Q: What does r²SCAN give for intermetallic RuRhNiCo (space group Cmm2) (remark: doubtful)?
A: The mean atomic volume is 12.9 Å³ per atom.

Task: estimate the HSE result for 2H-ScCuO2 (+1.5% uniaxial strain along [0001], other dimensions held).
Answer: calculated band gap 3.74 eV
Experimentally, unstrained ScCuO2 (phase not stated) has an optical gap of 3.3 eV.

Q: What does r²SCAN give for In7Te (indium telluride) (space group Fm-3m) (-0.75% uniaxial strain along [110]) (remark: doubtful: the k-mesh, or the interpolation on it, may be too coarse)?
A: The density of states within about 0.2 eV of the Fermi energy is 0.349 states/eV per atom, the strain energy is 0.029 meV per atom and the uniaxial tensile stress (negative in compression) is -0.187 GPa.

Task: estimate the SevenNet-0 (machine-learned potential) result for intermetallic NbRh2Fe (space group P4/mmm) (remark: doubtful: the cell is unstable against strain in DFT).
Answer: C11 185.1 GPa, C12 203.6 GPa, C13 159.8 GPa, C33 329.7 GPa and C44 56.71 GPa